Calculated properties

Crystal, Symmetry, System, Theory, Result
CuMg2InSe4(001) surface, "Cm, No. 8", "outermost layer Mg, subsurface Se and, on the other side, outermost layer Cu, subsurface Se", r²SCAN+rVV10, average surface energy of the two slab faces 0.54 J/m2; tensile surface stress averaged over both faces and all in-plane directions -0.3 N/m
GeSb4Te6S(0001) surface, "P-3m1, No. 164", "outermost layer Te, subsurface Sb and Te and, on the other side, outermost layer Te, subsurface Sb and S", r²SCAN+rVV10, average surface energy of the two slab faces 0.16 J/m2; cleavage energy per unit area 20.3 meV/Å²; tensile surface stress averaged over both faces and all in-plane directions 0.1 N/m
ordered Mg1.5Zn0.5In(100) surface, "P4/mmm, No. 123", "outermost layer Mg (out of 3 Mg), subsurface 2 In (out of ZnIn2) and 3 Mg and, on the other side, outermost layer Zn (out of ZnIn2), subsurface 2 Mg (out of 3 Mg) and ZnIn2", r²SCAN, average surface energy of the two slab faces 0.71 J/m2; tensile surface stress averaged over both faces and all in-plane directions 0.9 N/m
Ti13S24(113) surface, "P-1, No. 2", "outermost layer TiS2 (out of Ti7S12), subsurface Ti3S5 (out of Ti6S12), Ti6S10 (out of Ti7S12) and Ti6S12 and, on the other side, outermost layer TiS2 (out of Ti7S12), subsurface Ti3S7 (out of Ti6S12), Ti6S10 (out of Ti7S12) and Ti6S12", r²SCAN, average surface energy of the two slab faces 0.75 J/m2; tensile surface stress averaged over both faces and all in-plane directions 0.2 N/m
Ba2SmCu3O7, Pmmm, "(010) surface, ending in Cu3O4 over Ba2SmO3 and, on the other side, ending in Ba2SmO3 over Cu3O4", r²SCAN, average surface energy of the two slab faces 1.11 J/m2; tensile surface stress averaged over both faces and all in-plane directions 2.3 N/m
CaGe2(0001) surface, "P63mc, No. 186", "outermost layer Ge, subsurface Ge and Ca and, on the other side, outermost layer Ca, subsurface Ge", r²SCAN, average surface energy of the two slab faces 1.21 J/m2; tensile surface stress averaged over both faces and all in-plane directions 0.0 N/m
SrLaPd4In2(10-11) surface, "P-6m2, No. 187", "outermost layer Pd, subsurface Pd and, on the other side, outermost layer In, subsurface Pd", r²SCAN, average surface energy of the two slab faces 1.06 J/m2; tensile surface stress averaged over both faces and all in-plane directions 0.7 N/m
Sr3Rh8B6, Fmmm, "(001) surface, ending in SrB2 over 3 Rh and, on the other side, ending in 3 Rh over 2 B", r²SCAN, average surface energy of the two slab faces 1.99 J/m2; tensile surface stress averaged over both faces and all in-plane directions 0.1 N/m
chalcopyrite ZnSnN2(001) surface, "I-42d, No. 122", "outermost layer Sn (out of ZnSn), subsurface 2 N and, on the other side, outermost layer Zn (out of ZnSn), subsurface 2 N", r²SCAN, average surface energy of the two slab faces 2.57 J/m2; tensile surface stress averaged over both faces and all in-plane directions 0.3 N/m
LaZn2AlGe, P4/nmm, "(001) surface, ending in half a plane of Ge over La and, on the other side, ending in half a plane of Ge over 2 Zn", r²SCAN, average surface energy of the two slab faces 1.26 J/m2; tensile surface stress averaged over both faces and all in-plane directions 1.9 N/m
CrMnAl(101) surface, "I4mm, No. 107", "outermost layer Cr, subsurface Al and, on the other side, outermost layer Mn, subsurface Al", r²SCAN, average surface energy of the two slab faces 1.86 J/m2; tensile surface stress averaged over both faces and all in-plane directions 1.1 N/m
V3AlC2(10-11) surface, "P63/mmc, No. 194", "outermost layer Al (out of VAlC), subsurface V, VC (out of VAlC), V, C, AlC (out of VAlC) and V and, on the other side, outermost layer V (out of VAlC), subsurface C, Al (out of VAlC), V, V, VC (out of VAlC) and C", r²SCAN, average surface energy of the two slab faces 2.39 J/m2; tensile surface stress averaged over both faces and all in-plane directions 2.5 N/m
Ba2Cu3AuSb4(100) surface, "P-4m2, No. 115", "outermost layer BaCu2Sb2, subsurface BaCuAuSb2 and, on the other side, outermost layer BaCuAuSb2, subsurface BaCu2Sb2", r²SCAN, average surface energy of the two slab faces 0.59 J/m2; tensile surface stress averaged over both faces and all in-plane directions 1.6 N/m
InCr3VTe8(0001) surface, "R3m, No. 160", "outermost layer In, subsurface 4 Te and, on the other side, outermost layer V, subsurface 3 Te", r²SCAN+rVV10, average surface energy of the two slab faces 0.52 J/m2; tensile surface stress averaged over both faces and all in-plane directions -0.8 N/m
RuIr3O8(011) surface, "Immm, No. 71", "outermost layer 2 O, subsurface RuIr and, on the other side, outermost layer 2 O, subsurface 2 Ir", r²SCAN, average surface energy of the two slab faces 2.20 J/m2; tensile surface stress averaged over both faces and all in-plane directions 1.9 N/m
W5Mo(010) surface, "Cmmm, No. 65", "outermost layer WMo, subsurface 2 W and, on the other side, outermost layer 2 W, subsurface 2 W", r²SCAN, average surface energy of the two slab faces 3.41 J/m2; tensile surface stress averaged over both faces and all in-plane directions 4.0 N/m
Zr4BN2, Cmcm, "(001) surface, ending in ZrB over Zr and, on the other side, ending in Zr over N", r²SCAN, average surface energy of the two slab faces 2.12 J/m2; tensile surface stress averaged over both faces and all in-plane directions 1.0 N/m
SrIr2GaSi, P4/nmm, "(001) surface, ending in Si over 2 Ir and, on the other side, ending in Sr over Ir", r²SCAN, average surface energy of the two slab faces 1.35 J/m2; tensile surface stress averaged over both faces and all in-plane directions 1.5 N/m
TaV4W(100) surface, "F-43m, No. 216", "outermost layer 2 V, subsurface W and, on the other side, outermost layer Ta, subsurface 2 V", r²SCAN, average surface energy of the two slab faces 3.35 J/m2; tensile surface stress averaged over both faces and all in-plane directions 3.5 N/m
HoCd2(0001) surface, "P6/mmm, No. 191", "outermost layer Ho, subsurface 2 Cd and, on the other side, outermost layer 2 Cd, subsurface Ho", r²SCAN, average surface energy of the two slab faces 1.09 J/m2; tensile surface stress averaged over both faces and all in-plane directions 0.4 N/m
HoIr2, Fd-3m, "(100) surface, ending in Ho over 2 Ir and, on the other side, ending in 2 Ir over Ho", r²SCAN, average surface energy of the two slab faces 2.26 J/m2; tensile surface stress averaged over both faces and all in-plane directions 2.5 N/m
Hf2S3(30-1) surface, "Cc, No. 9", "outermost layer 0.5 S (out of Hf2S3), subsurface Hf2S3 and, on the other side, outermost layer Hf2S2.5 (out of Hf2S3), subsurface Hf2S3", r²SCAN, average surface energy of the two slab faces 1.19 J/m2; tensile surface stress averaged over both faces and all in-plane directions -0.4 N/m
ordered Mg0.125Zn0.875O(001) surface, "Cm, No. 8", "outermost layer Zn2O2, subsurface MgZnO2 and, on the other side, outermost layer Zn2O2, subsurface Zn2O2 and MgZnO2", r²SCAN, average surface energy of the two slab faces 1.13 J/m2; energy of filled surface states above the top of the valence band 0.40 eV; tensile surface stress averaged over both faces and all in-plane directions -1.5 N/m
In4GeS3(101) surface, "I4/mmm, No. 139", "outermost layer InS, subsurface InGe and, on the other side, outermost layer InS, subsurface InS and InGe", r²SCAN, average surface energy of the two slab faces 0.45 J/m2; tensile surface stress averaged over both faces and all in-plane directions 0.6 N/m